Calculated properties

ordered In1.5Al0.5O3 (space group Ia-3) was studied in HSE06 hybrid DFT, where its net magnetization equals 0.00 μB per atom.
ScZrNi2SnSb (space group R3m) was studied in r2SCAN meta-GGA, where its net magnetization equals 0.00 μB per atom.
Within vdW-DF-cx, Zr3N2 (space group R-3c) is found to have a net magnetization of 0.00 μB per atom.
ZnCoF6 (space group R-3) was studied in r2SCAN+U, where its net magnetization equals 0.00 μB per atom.
LiZr3Te6 (space group P-31m) was studied in rev-vdW-DF2, where its net magnetization equals 0.00 μB per atom.
Within HSE06 hybrid DFT, Cu2HgSnSeS3 (space group Cm) is found to have a net magnetization of 0.00 μB per atom.
Ce2Co3Ga5 (space group Ibam) was studied in r2SCAN meta-GGA (remark: the magnetic order is undecided), where its net magnetization equals 0.11 μB per atom.
Within r2SCAN meta-GGA, Zn2SiSe4 (space group I-42m) is found to have a net magnetization of 0.00 μB per atom.
Zn6VO4(PO4)3 (space group P1) was studied in r2SCAN meta-GGA, where its net magnetization equals 0.00 μB per atom.
Within r2SCAN meta-GGA, ErMgAg (space group P-62m) (remark: 4f moments left out) is found to have a net magnetization of 0.00 μB per atom.
MgZrBi (space group P4/nmm) was studied in r2SCAN+rVV10, where its net magnetization equals 0.00 μB per atom.
SrTi5O11 (space group Pnma) was studied in r2SCAN meta-GGA, where its net magnetization equals 0.00 μB per atom.